Simulation summary

Formula	Space group	Case	Theory	Remark	Result
CdMgSe3Zn	Imm2, no. 44	-	PET-OMAD-S (machine-learned potential)	-	minimum optical phonon frequency ω_min at the Γ point (imaginary modes negative) 44.43 1/cm
Co9TiVW	R3m, no. 160	-2.4% (11-20) biaxial strain	DFT (r2SCAN)	-	out-of-plane strain normal to (11-20) 1.909 %
AlHf4InPt4Sb2	I-4, no. 82	-	DFT (LDA)	doubtful: it includes the strain energy of another functional's geometry	enthalpy of formation -0.97 eV per atom
Ag2GeS3	Imm2	-	SOGGA	-	DOS near E_F (about ±0.4 eV) 0.132 states/eV per atom
AsGa2In2Sb3	P3m1, no. 156	-	DFT (r2SCAN)	-	polycrystalline shear modulus in the Voigt-Reuss-Hill approximation 25.78 GPa; isotropic Young's modulus in the Voigt–Reuss–Hill (VRH) scheme 65.77 GPa; C11 82.70 GPa; C12 33.79 GPa; C13 24.58 GPa; C33 109.0 GPa
CsNaO4Os	I-4, no. 82	+2% uniaxial deformation along [001]	hybrid DFT (HSE06)	-	atomic volume 24.2 Å³/atom
NbPt2SSe5	Cm, no. 8	-	r2SCAN+D3(BJ)	-	average nearest-neighbor distance at the 6-coordinate Nb site 2.571 angstrom
BiGa2Mg5	I4/mmm, no. 139	-0.8% (001) biaxial strain	PET-OMAD-S (machine-learned potential)	-	strain energy 0.402 meV atom⁻¹; mean biaxial stress (tension positive) -0.307 GPa
Ba3Fe2O9Sc	P-3m1, no. 164	-	DFT-PBEsol	-	atomic volume 12.4 Å³/atom
CdMg2S4Zn	P3m1, no. 156	+2.4% biaxial strain parallel to (0001), zero out-of-plane strain	hybrid DFT (HSE06)	-	calculated minimum vertical band gap 2.953 eV; directionally averaged hole effective mass (harmonic mean) 0.712 mₑ; strain energy 10.61 meV atom⁻¹; mean biaxial stress (tension positive) 3.171 GPa
BaSiZn	P63/mmc, no. 194	+2.4% biaxial strain parallel to (10-10), zero out-of-plane strain	MACE-MPA-0 (machine-learned potential)	-	strain energy 9.687 meV atom⁻¹; mean biaxial stress (tension positive) 2.231 GPa
AgCuNiSn	Pmmm	-	r2SCAN+rVV10	-	enthalpy of formation 0.05 eV per atom
Gd2MoO2	I4/mmm, no. 139	ε = +2% along [001], all other strain components zero	r2SCAN-L	-	DOS near E_F (about ±0.2 eV) 0.471 states/eV per atom; spin polarization around the Fermi energy -66.42 %; largest atomic spin magnetic moment 6.754 Bohr magnetons
MgAu2In	Fm-3m	-	DFT (r2SCAN)	-	crystallographic density D_x 11.87 g cm⁻³; mean distance to the closest neighbouring atom 2.893 angstrom; length of lattice vector a 6.681 angstrom; average nearest-neighbor distance at the 8-coordinate In site 2.893 angstrom
C26H18N4Ni	Cmc21, no. 36	pressurized to 1.5 GPa	r2SCAN+rVV10	-	calculated minimum vertical band gap 1.403 eV
CaPbTe2	P4/mmm	-	MACE-MPA-0 (machine-learned potential)	-	atomic volume 34.4 Å³/atom